Simulation summary

According to PBE, Ti$_{2}$CSi (#59) has an energy of formation of -0.59 eV per atom.
According to PBEsol, AlIn$_{2}$As$_{3}$ (#6) has an energy of formation of -0.26 eV per atom.